DFT results

Compound & Space group & Case & Method & Result \\
\hline
Au2MnSiSe4 & I-42m & - & PBEsol+DMFT & largest lasting moment of a d shell in the paramagnet 4.779 μB; largest instantaneous moment of a d shell 4.803 μB \\
Co$_{5}$Ir & No. 123 & (001) plane strained biaxially by -1.5% & PBEsol+DMFT & largest lasting moment of a d shell in the paramagnet 0.775 μB; largest instantaneous moment of a d shell 1.619 μB; mass enhancement of the quasiparticles 2.029 \\
RuCoNi$_{2}$ & No. 44 & under uniaxial strain of -1.5% in the [001] direction & PBEsol+DMFT & largest lasting moment of a d shell in the paramagnet 0.754 μB; largest instantaneous moment of a d shell 1.617 μB; mass enhancement of the quasiparticles 1.901 \\
CrAu$_{5}$ & No. 12 & - & PBEsol+DMFT & largest lasting moment of a d shell in the paramagnet 4.483 μB; largest instantaneous moment of a d shell 4.545 μB \\
Ca$_{4}$Ni$_{4}$Al & No. 12 & - & PBEsol+DMFT & largest lasting moment of a d shell in the paramagnet 0.059 μB; largest instantaneous moment of a d shell 0.925 μB; mass enhancement of the quasiparticles 1.206 \\
CrFe & No. 51 & - & PBEsol+DMFT & largest lasting moment of a d shell in the paramagnet 0.368 μB; largest instantaneous moment of a d shell 2.040 μB; mass enhancement of the quasiparticles 1.476 \\
Ba$_{2}$CoAu & No. 160 & lattice parameters set to Ba$_{2}$IrAu values & PBEsol+DMFT & largest lasting moment of a d shell in the paramagnet 1.242 μB; largest instantaneous moment of a d shell 1.643 μB; mass enhancement of the quasiparticles 3.161 \\
TiVMo$_{2}$O$_{6}$ & No. 146 & - & PBEsol+DMFT & largest lasting moment of a d shell in the paramagnet 1.525 μB; largest instantaneous moment of a d shell 2.124 μB \\
LiBa2RuO6 & Fm-3m & - & PBEsol+DMFT & largest lasting moment of a d shell in the paramagnet 0.433 μB; largest instantaneous moment of a d shell 1.742 μB; mass enhancement of the quasiparticles 1.225 \\
Co$_{6}$PtPd & No. 123 & under uniaxial strain of +1.2% in the [110] direction & PBEsol+DMFT & largest lasting moment of a d shell in the paramagnet 1.206 μB; largest instantaneous moment of a d shell 1.752 μB; mass enhancement of the quasiparticles 2.824 \\
Zr$_{3}$TiO$_{8}$ & No. 121 & - & PBEsol+DMFT & largest lasting moment of a d shell in the paramagnet 0.000 μB; largest instantaneous moment of a d shell 1.185 μB \\
MnFe3Co2 & Pm & - & PBEsol+DMFT & largest lasting moment of a d shell in the paramagnet 2.304 μB; largest instantaneous moment of a d shell 2.887 μB \\